1. W2Ag [Fmmm], uniaxial [100] strain of -1.5%: EAM (force field) energy relative to the unstrained cell 2.992 meV/atom, uniaxial stress, positive in tension -3.741 GPa
2. GaAlP2 [R3m], +1.5% biaxial strain parallel to (0001): DFT (PBEsol) energy relative to the unstrained cell 5.124 meV/atom, mean in-plane stress, positive in tension 2.735 GPa
3. beta-GaAlO3, shear strain of +4.5% between the [001] and [010] directions: PET-OMAD-S+D3(BJ) (machine-learned potential) energy relative to the unstrained cell 3.758 meV/atom, shear stress 2.704 GPa
4. rhombohedral perovskite RbGeI3, -1.5% biaxial strain parallel to (10-10): DFT (PBEsol) (remark: doubtful: the k-mesh, or the interpolation on it, may be too coarse) energy relative to the unstrained cell 1.887 meV/atom
5. FePtPdNi [Pmmm], -3.6% equibiaxial strain in (001), other strain components zero: EAM (force field) energy relative to the unstrained cell 46.46 meV/atom, mean in-plane stress, positive in tension -17.55 GPa
6. B1 BaSe, -0.75% biaxial strain parallel to (001): r2SCAN+D3(BJ) energy relative to the unstrained cell 1.726 meV/atom, mean in-plane stress, positive in tension -0.825 GPa
7. zinc-blende CdTe [F-43m], +1.2% biaxial strain parallel to (001): DFT (PBE) energy relative to the unstrained cell 1.041 meV/atom, mean in-plane stress, positive in tension 0.438 GPa
8. PdAuSn4Sb4 [C222], uniaxial [010] strain of -1.2%: DFT (PBE) energy relative to the unstrained cell 0.000 meV/atom, uniaxial stress, positive in tension -0.746 GPa
9. Si [Ia-3], -1.5% biaxial strain in the (001) plane: SCC-DFTB (tight binding) energy relative to the unstrained cell 5.854 meV/atom, mean in-plane stress, positive in tension -3.453 GPa
10. MgY2NiAg [Cmmm], +3% biaxial strain parallel to (100): BLYP energy relative to the unstrained cell 13.24 meV/atom, mean in-plane stress, positive in tension 2.782 GPa
11. InAl2N3 [Cc], -0.75% biaxial strain parallel to (010): PET-MAD-S 1.6 (machine-learned potential) energy relative to the unstrained cell 1.485 meV/atom, mean in-plane stress, positive in tension -2.660 GPa
12. Al3P2As [P3m1], uniaxial [0001] strain of +0.5%: DFT (PBEsol) energy relative to the unstrained cell 0.212 meV/atom, uniaxial stress, positive in tension 0.692 GPa
13. SnSb7 [R3m], uniaxial [11-20] strain of -0.5%: SevenNet-0 (machine-learned potential) energy relative to the unstrained cell 0.105 meV/atom, uniaxial stress, positive in tension -0.206 GPa
14. GaBNP [P-6m2], +2.4% equibiaxial strain in (0001), other strain components zero: CHGNet 0.3.0+D3(BJ) (machine-learned potential) energy relative to the unstrained cell 21.52 meV/atom, mean in-plane stress, positive in tension 8.786 GPa
15. β-Y2Si2O7 [C2/m], -2% biaxial strain in the (100) plane: r2SCAN meta-GGA energy relative to the unstrained cell 6.958 meV/atom, mean in-plane stress, positive in tension -4.013 GPa
16. SrCaPbTiO6 [I-4], -0.75% biaxial strain parallel to (001): DFT (PBE) (remark: doubtful: it includes the strain energy of another functional's geometry) energy relative to the unstrained cell 5.751 meV/atom
17. Sr2ZrSnO6 [C2/m], +0.75% biaxial strain in the (001) plane: SevenNet-0 (machine-learned potential) energy relative to the unstrained cell 1.212 meV/atom, mean in-plane stress, positive in tension 1.828 GPa
18. WMo2Si6 [C222], uniaxial strain ∥ [100]: +2%, transverse dimensions constant: PET-MAD-S 1.6 (machine-learned potential) energy relative to the unstrained cell 6.098 meV/atom, uniaxial stress, positive in tension 7.147 GPa
19. CaCdAsI [Pmm2], +3% uniaxial strain along [001], other dimensions held: DFT (PBEsol) energy relative to the unstrained cell 2.382 meV/atom, uniaxial stress, positive in tension 0.774 GPa
20. Mg3Zn5O8 [Pm], uniaxial strain ∥ [001]: +2%, transverse dimensions constant: rigid-ion Morse (force field) energy relative to the unstrained cell 2.757 meV/atom, uniaxial stress, positive in tension 3.687 GPa
21. SnPbGe2Si16 [Pm], +4.5% equibiaxial strain in (001), other strain components zero: DFT (PBE) energy relative to the unstrained cell 45.74 meV/atom, mean in-plane stress, positive in tension 6.689 GPa
22. Hf3TiO8 [I-42m], uniaxial [110] strain of +2.4%: PET-MAD-S 1.6 (machine-learned potential) energy relative to the unstrained cell 0.694 meV/atom, uniaxial stress, positive in tension 1.418 GPa
23. Na2Zn2SiSe [P4mm], +3% biaxial strain in the (001) plane, other dimensions held: PET-OMAD-S (machine-learned potential) energy relative to the unstrained cell 10.05 meV/atom, mean in-plane stress, positive in tension 2.498 GPa
24. Na2BiSbO6 [R3], +1% biaxial strain parallel to (0001): DFT (PBE) energy relative to the unstrained cell 1.823 meV/atom, mean in-plane stress, positive in tension 2.239 GPa